* baddeleyite-type HfO$_{2}$, (001) surface, 13.2 Å film: HSE06@PBE conduction band minimum below the vacuum level 2.77 eV; vs experimental value: HfO2 (phase not stated): electron affinity 2.5 eV
* Cd$_{2}$HgSeTe$_{2}$ (space group P3m1), (11$\bar{2}$0) surface, 4.5 Å film: DFT (PBEsol) conduction band minimum below the vacuum level 3.65 eV
* Ti2MoAl (space group Fm-3m), (110) surface, 6.7 Å film: DFT (PBE) electron work function 4.53 eV
* LuCuNI (space group P3m1), (11$\bar{2}$0) surface, 3.7 Å film: HSEsol computed min. direct gap 2.792 eV
* ordered Ti$_{0.4}$Zr$_{0.6}$N (space group Immm): r2SCAN meta-GGA (remark: doubtful: it includes the strain energy of another functional's geometry) formation enthalpy -1.93 eV/atom
* AlInB$_{3}$N$_{5}$ (space group Cm): HSE06@PBE computed energy gap 3.30 eV
* CsInI2 (space group P-3m1), (10-10) surface, 17.9 Å film: PET-OMAD-S (machine-learned potential) γ$_{surf}$ 0.08 J/m2
* low quartz (SiO$_{2}$), substitutional boron impurity at the silicon site (B$_{\mathrm{Si}}$), 1 in 9: vdW-DF-C09 (remark: doubtful: it includes the strain energy of another functional's geometry) substitution energy 3.32 eV
* Ta$_{4}$VC$_{5}$ (space group R$\bar{3}$m): DFT (PBEsol) a 3.109 angstrom, lattice parameter c 37.75 angstrom
* 211 MAX phase Nb$_{2}$AlC, neutral niobium self-interstitial (Nb$_{\mathrm{i}}$), 32-atom cell: r2SCAN meta-GGA average DOS within approximately ±0.4 eV of the Fermi level 0.372 states/eV per atom
* AgY (space group Pm-3m), neutral Y-on-Ag antisite, 32-atom cell, Y-rich: revTPSS (remark: doubtful: it includes the strain energy of another functional's geometry) E$_{form}$ 1.07 eV
* Fe$_{3}$Co$_{2}$Ni (space group P4/mmm), neutral vacancy on the iron sublattice (V$_{\mathrm{Fe}}$) (next to 8 Co and 6 Fe), 24-atom cell: DFT (PBEsol) average displacement of first-nearest-neighbor atoms away from the defect site -0.027 angstrom, max. displacement of host atoms 0.069 angstrom